## trigonal Br3ClH2Sc2 (No. 156)
LDA results
frequency of the lowest Γ-point optical mode (negative values denote imaginary frequencies): 27.20 cm⁻¹

## AlB2-type chromium diboride, +0.75% [1-100]/[11-20] shear strain
r2SCAN results
frequency of the lowest Γ-point optical mode (negative values denote imaginary frequencies): 421.8 cm⁻¹

## δ′-dititanium nitride, (100) biaxial strain, ε = -2%
r2SCAN results
frequency of the lowest Γ-point optical mode (negative values denote imaginary frequencies): 220.9 cm⁻¹

## MgAg2SnSSe3 (Cm)
r2SCAN results
frequency of the lowest Γ-point optical mode (negative values denote imaginary frequencies): 35.76 cm⁻¹